Simulation summary

alpha-quartz SiO2 [P3221], Zr on Si's site, charge -1, spin 1/2, about C2 symmetry, nucleus: Zr with 4 O at 2.00 to 2.02 Å, part of the defect and with the most spin by PBEsol on HSE06 geometries (remark: hardly checked against measurements for such a metal; a lower, rearranged state exists; much of the isotropic part may be the PAW potential's error; the isotropic part is numerically unsure by about 3 MHz; the orbital term is left out, and may be large; the isotropic part lacks core polarization) → isotropic ⁹¹Zr hyperfine coupling a -305 MHz
gas-phase DEA reaction GeF(OH) + e⁻ → Ge(OH) + F⁻ by CCSD(T)//ωB97X-D3(BJ) (remark: not checked against measurements) → thermochemical threshold energy at 0 K 2.34 eV
Rh/Cu(111) (single adatom) by DFT (PBEsol) (remark: the same calculation in r2SCAN+rVV10 missed its lab check on barriers; functionals disagree on its spin) → hopping diffusion barrier in the easiest direction 0.045 eV
NH₃(ads) on Mo(321) by optB88-vdW//rev-vdW-DF2 (remark: the same calculation in rev-vdW-DF2 missed its lab check on binding energies) → harmonic free energy of adsorption at 10 Pa (200 °C) -0.09 eV, harmonic free energy of adsorption at 10 Pa (300 °C) 0.13 eV, harmonic free energy of adsorption at 10 Pa (400 °C) 0.34 eV
corundum (Al₂O₃), Ba substituting for Al, with the pure elements as reservoirs by rev-vdW-DF2 with HSE06 band edges (remark: not converged with the cell's size; not checked against measurements) → formation energy with Fermi level in mid gap 7.29 eV, most stable charge with Fermi level in mid gap -1 e
ZrO₂:Y (tetragonal P42/nmc, 6.25 cat.% Y, compensating V_O at 1.56% of O sites, dopants sequentially filling adjacent cation planes ⊥ polar-phase c axis), stress-free, Zr30Y2O63 cell by hybrid DFT (HSE06) (remark: not checked against measurements) → shortest edge of the pseudocubic cell 5.090 Å, middle edge of the pseudocubic cell 5.094 Å, longest edge of the pseudocubic cell 5.184 Å
InGaZnO₄ in the amorphous phase, O atom (bonded to 2 In, 1 Ga and 1 Zn; 3.65 Å from the defect) at interstitial H (charge -1; as a hydroxyl; nearest metals Zn at 2.4 Å, Ga at 2.7 Å, In at 2.8 Å, In at 2.9 Å and Zn at 3.3 Å) by LAK on r²SCAN geometries (remark: such values missed their lab check; a learned potential made the glass; metals trap two of the electrons, and in HSE06 such forms are almost never as stable as charge +1; includes a lasting rearrangement of the glass) → quadrupole coupling C_Q of ¹⁷O -1.94 MHz
Ru₂Y₅ [C2/c, #15], r2SCAN structure, axes b < c < a by r²SCAN + Boltzmann transport with a constant mean free path (remark: not checked against measurements) → transverse orbital magnetoresistance Δρ/ρ (averaged over three axes, with field times mean free path at 100 T nm) 5.6 %, transverse orbital magnetoresistance Δρ/ρ (averaged over three axes, with field times mean free path at 1000 T nm) 110 %, longitudinal orbital magnetoresistance Δρ/ρ (averaged over three axes, with field times mean free path at 100 T nm) 3.0 %, longitudinal orbital magnetoresistance Δρ/ρ (averaged over three axes, with field times mean free path at 1000 T nm) 47 %
two H at a single O vacancy site in amorphous In Ga Zn oxide with In, Ga and Zn in the atomic ratio 4:1:1 by DD-PBE0 (remark: a learned potential made the glass; not checked against measurements; in r2SCAN it would probably ionise first at some sites; a larger cell would probably lower r2SCAN's barrier at most sites) → standard deviation over sites of the lowest single-hop barrier (charge 0, from two H on metals to H2) 0.54 eV
Rh₃Hf [Pm3̄m, #221], (110) top surface, current along [001], single crystal with fully diffuse surfaces by r²SCAN + a Boltzmann size-effect model (remark: not checked against measurements; its bulk resistivity comes from a calculation that missed its lab check) → square-wire resistivity at 295 K (5 nm wide) 23.8 μΩ cm, square-wire resistivity at 295 K (10 nm wide) 17.6 μΩ cm, square-wire resistivity at 295 K (20 nm wide) 14.4 μΩ cm
the gas-phase dissociative ionization e⁻ + OMCTS → C8H23O4Si4⁺ (SMILES [CH2][Si]1(C)O[Si](C)(C)O[Si](C)(C)O[Si](C)(C)O1) (rearranged) + H + 2 e⁻, parent molecule: octamethylcyclotetrasiloxane by ωB97M-V//ωB97X-D3(BJ) (remark: not checked against measurements) → thermochemical threshold energy at 0 K 9.55 eV
B impurity in a Σ3 [11̄0](112) symmetric tilt boundary of FCC Ir, interstitial, 5.52 solute atoms per nm² by DFT (r2SCAN) → shortest B-Ir distance 2.08 Å, Bader charge of the B solute 0.37 e, expansion normal to the boundary, relative to the clean one 0.20 Å
indium and niobium co-doped HfO₂, antipolar orthorhombic phase (Pbca), at 12.5% and 12.5% of cation sites, respectively, stress-free, one quasi-random Hf24In4Nb4O64 cell by DFT (LDA) (remark: not checked against measurements) → energy relative to the polar Pca21 phase -16.1 meV per formula unit
free pair of neutral nickel and yttrium atoms, lowest electronic state found by scalar-relativistic r²SCAN → highest occupied orbital energy (0.6 Å apart) -3.24 eV, highest occupied orbital energy (0.7 Å apart) -2.89 eV, highest occupied orbital energy (0.8 Å apart) -2.78 eV, highest occupied orbital energy (0.9 Å apart) -2.82 eV, highest occupied orbital energy (1 Å apart) -2.90 eV, highest occupied orbital energy (1.1 Å apart) -2.97 eV
the aqueous cleavage of the Si-Si bond of SiH2F-SiH3 (a cluster model of silicon) by F⁻, 3 further explicit waters, etchant at 1 mol/L, associative path by ωB97M-V/SMD//B3LYP-D4 (remark: this method missed its lab check; the change with temperature is unreliable; rough, as its top isn't a saddle) → Gibbs energy barrier at 80 °C (largest rise from the reactants or any minimum reached first) 69.4 kJ/mol, log10 of the Eyring rate per bond in s⁻¹ (80 °C, 1 mol/L of etchant) 2.6
the reaction CH2* → CH* + H* on Al/Rh-terminated RhAl(110) by RPBE//rev-vdW-DF2 (remark: not checked against measurements) → reaction energy (each species adsorbed separately) 0.10 eV
initially bare β-Si3N4(10-10), after replacing 6.0 N per nm² by 3 F each, 1.32 nm² cell by r²SCAN+rVV10 (remark: a rebuilt layer, which a real surface needn't reach; from a provisional projection) → mean ICOHP of the intact back bonds to N before the modification (lifted surface Si bonded to 1 F of the added atoms) -8.90 eV, mean ICOHP of the intact back bonds to N after the modification (lifted surface Si bonded to 1 F of the added atoms) -8.17 eV
non-crystalline In–Ga–Zn oxide with [In]:[Ga]:[Zn] = 2:1:3, O atom (bonded to 2 In and 2 Zn; 3.31 Å from the defect) at interstitial H (charge -1; as H on metal; nearest metals Ga at 1.7 Å, Zn at 2.0 Å, Zn at 2.4 Å, Zn at 2.8 Å and Zn at 3.2 Å) by LAK on r²SCAN geometries (remark: such values missed their lab check; a learned potential made the glass; usually not the lowest form at this charge) → quadrupole coupling C_Q of ¹⁷O 3.15 MHz
gaseous SiHCl2I⁻, doublet, anion of: dichloroiodosilane by ωB97X-D3(BJ) → Si-H distance 1.488 Å, shortest Si-Cl distance (center to ligand) 2.115 Å, longest Si-Cl distance (center to ligand) 2.206 Å, Si-I distance 2.739 Å, Cl-Si-Cl angle 100 degrees, smallest Cl-Si-H angle 97 degrees
Al₇InN₈ [Cm, #8], Sb substituting for Al, an ordered alloy, on the 2a site with 4 N neighbours at a mean 1.91 Å by hybrid DFT (HSE06) → distance from the Sb atom to its nearest neighbour, N (charge -1) 2.13 Å, displacement of the Sb atom from the lattice site (charge -1) 0.31 Å
reaction Ti(CH3CH(CH3)O)4* → Ti(CH3CH(CH3)O)3* + CH3CH(CH3)O* on Al-terminated γ-TiAl(110) by r²SCAN+rVV10//rev-vdW-DF2 (remark: this method puts whole depositions too far uphill; the slab's lower magnetic state isn't used) → reaction energy (each species adsorbed separately) 0.29 eV
the reaction Ir(CH2CHCH2)2* + H* → Ir(CH2CHCH2)* + CH3CHCH2* on Al/Ir-terminated IrAl(110) by harmonic transition-state theory on optB88-vdW//rev-vdW-DF2 (remark: the same calculation in rev-vdW-DF2 missed its lab check on barriers; the path may not begin at the reactant's pose) → log10 of the backward rate constant in s⁻¹ (300 °C, per site at unit coverages) 4.5
the reaction SiBr* + H* → HBr* + Si* on Si-terminated TiSi(210) (axes b < c < a) by r²SCAN+rVV10//rev-vdW-DF2 (remark: not checked against measurements) → reaction energy (each species adsorbed separately) 0.98 eV
β-Ga₂O₃, complex formed by an O-site vacancy and C substituting for O, charge 0, on the Ga site with 4 O at 1.84 to 1.87 Å, the O site with 3 Ga at 1.84 to 1.94 Å and the O site with 4 Ga at 1.87 to 2.07 Å, atom: C with 4 Ga at 1.92 to 1.96 Å, part of the defect by DFT (r2SCAN) → Bader charge of C (ground state) -1.48 e